According to TASK on r2SCAN geometries, Bi-doped In2O3 (Ia-3, 9.5×10²⁰ cm⁻³, 3.12% of In sites substituted) (neutral dopant in a periodic supercell, site coordinated by 6 O, undoped r2SCAN lattice parameters, site symmetry -3, without SOC) (remark: not checked against measurements; another form is close in energy, and other methods may prefer it; one dopant per cell can't show mixed charge states) has a free carriers per dopant in the host bands of 0.00.
At the r2SCAN+rVV10 level, antipolar orthorhombic (Pbca) HfO2 with Y on 6.25% of the cation sites and P on 6.25% of the cation sites (stress-free, one quasi-random Hf28Y2P2O64 cell) shows an effective number of nearest neighbors of Y of 6.3, a mean bond distance of Y to its bonded neighbours of 2.263 Å, an effective number of nearest neighbors of Hf of 6.5, a mean bond distance of Hf to its bonded neighbours of 2.124 Å, an effective number of nearest neighbors of P of 4.0 and a mean bond distance of P to its bonded neighbours of 1.558 Å.
According to r2SCAN-D4//ωB97X-D3(BJ), the gas-phase dissociative electron attachment e⁻ + SeCl(NiPr2) → SeCl + NiPr2⁻ (remark: not checked against measurements) has an E_th (thermochemical, 0 K) of 1.52 eV.
At the r2SCAN+rVV10 on rescaled rev-vdW-DF2 geometries level, outward diffusion of H at the Ru(10-11) surface (the most weakly bound atom of an adsorbed layer of 10.6 H atoms/nm² (7 per cell), with the others left on the surface, from its most stable site 2.15 to 4.3 Å deep to that up to 2.15 Å deep) (remark: not checked against measurements) shows an E_a (overall, without ZPE) of 0.85 eV.
At the optB88-vdW on rev-vdW-DF2 geometries level, an ordered monolayer of the silanetriol C10H7F17O3Si (O-H* + R-Si(OH)3 → O-Si(OH)2R* + H2O, R = 1H,1H,2H,2H-perfluorodecyl) on hydroxylated monoclinic HfO2(001), with 7.6 bridging OH per nm² (remark: not checked against measurements; the silanes aren't cross-linked; a small difference, which magnifies errors) shows a reaction energy ΔE_r per molecule inserted into the monolayer (from 2.53 to 3.79 molecules/nm², negative if downhill) of -2.9 eV.
According to hybrid DFT (HSE06), a complex of zirconium on the silicon site and interstitial copper in alpha-quartz SiO2 (charge 0, spin 1/2, about C1 symmetry, nucleus: Cu with 3 O at 2.13 to 2.44 Å and 1 Zr at 2.61 Å, part of the defect and with the most spin) (remark: transition-metal guests' couplings missed their lab check; this charge is never the stable one; much of the isotropic part may be the PAW potential's error; the orbital term is left out, and may be large) has a Fermi contact contribution to the ⁶³Cu hyperfine coupling of 4046 MHz.
At the r2SCAN+rVV10 level, MoCl5 adsorbed on H-terminated Si(110), with one H on each top Si atom (not dissociated, surface concentration 0.80E14 cm-2) (remark: the gap nearly closes, so it's sensitive to the cell and method) shows a non-local van der Waals contribution to the adsorption energy of -0.34 eV, a ΔE_ZPE on adsorption of 0.01 eV and a harmonic wavenumber of the highest-frequency adsorbate mode of 457 cm^-1.
According to HSE06 on r2SCAN geometries, an O atom (bonded to 4 In at 2.14 to 2.28 Å) in non-crystalline In-Zn oxide of metal composition In:Zn = 5:1 (defect-free quenched configuration #4) (remark: such values missed their lab check; a learned potential made the glass; the sign means little, as η is near 1) has a ¹⁷O C_Q of -1.73 MHz.
At the TASK level, interstitial H near the interface of SiO2 on Si0.75Ge0.25(110) strained to Si (host a-SiO2, depth from interface 1: 4.3 Å, bonded neighbors: 1 Si at q = +1, 1 Si at q = -1) (remark: one site in one model; one charge is only metastable; its rebonding leaves an atom further out short of a bond; the same calculation in HSE06 missed its lab check) shows a (+1/0) charge transition level above the VBM of Si0.75Ge0.25 of 1.61 eV and a (0/-1) charge transition level above the VBM of Si0.75Ge0.25 of -1.08 eV.
According to DFT (r2SCAN), monoclinic HfO2, space group P21/c, with Ba on 6.25% and Ta on 12.5% of cation sites (zero stress, one Hf26Ta4Ba2O64 special quasirandom structure (SQS)) has a mean strain-clamped static permittivity, electronic plus ionic of 21.0, a smallest principal component of the clamped static dielectric tensor of 16.3, an intermediate principal static dielectric constant at constant strain of 21.8 and a largest principal low-frequency dielectric constant, clamped (fixed strain) of 25.0.
At the r2SCAN+rVV10 level, a single Fe adatom on Cu(100) (remark: this method missed its lab check on barriers) shows a minimum activation energy for surface diffusion by hopping of 0.547 eV and an E_a (exchange mechanism, adatom with surface atom) of 0.826 eV.
At the r2SCAN+rVV10//rev-vdW-DF2 level, Al(CH3) on aluminum-terminated D0₂₃-structured ZrAl3(110) (remark: the same calculation in rev-vdW-DF2 missed its lab check) shows a formation energy E_f with respect to solid aluminum and gaseous CH4 and H2 of 0.13 eV.
At the LAK on r2SCAN geometries level, the nearest metal to an H on metal at an O vacancy holding two H (charge 0) in non-crystalline Ga2O3 (remark: such values missed their lab check; a learned potential made the glass) shows a ⁷¹Ga QCC magnitude (C_Q), avg. of 16 sites where the metal is Ga of 21.8 MHz, a minimum absolute ⁷¹Ga quadrupolar coupling constant C_Q among 16 sites where that atom is Ga of 4.7 MHz, a magnitude of the strongest ⁷¹Ga NMR quadrupolar coupling C_Q among 16 such Ga sites of 40.6 MHz, a 1σ spread in the absolute ⁷¹Ga quadrupole coupling constant C_Q across 16 sites where the atom is Ga of 10.4 MHz, an average absolute C_Q of ⁷¹Ga, 7 sites with 3 O and 1 H neighbours of 22.0 MHz and an average absolute C_Q of ⁷¹Ga, 7 sites with 4 O and 1 H neighbours of 23.8 MHz.
At the r2SCAN+rVV10//rev-vdW-DF2 level, the reaction IrCp(CO)2* → Ir(cyclo[CCHCHCHCH])(CO)2* + H* on Ir(100) (remark: the same calculation in rev-vdW-DF2 missed its lab check; it probably has a faster way to split) shows an energy of the activated complex relative to the reactant in the gas phase of -4.68 eV.
According to HSE06 ΔSCF on r2SCAN geometries, C on N's site next to Mg on B's site in h-BN (space group P63/mmc) (at the measured lattice, charge 0, atom: B with 2 N at 1.42 to 1.47 Å and 1 C at 1.47 Å, 1.5 Å from the defect) (remark: such values missed their lab check, which had only other elements) has a change in boron 1s binding energy from its perfect-crystal value of -0.90 eV.
At the RPBE on r2SCAN geometries level, rhodium diffusing by the vacancy mechanism in MoSi2 (space group I4/mmm) (starting from Rh_Si + V_Si, lowest-energy pair with Rh moved to the Mo site) (remark: the same calculation in r2SCAN missed its lab check; may not be converged with the cell's size; an upper bound) shows an activation energy of diffusion at a fixed vacancy concentration of 0.35 eV.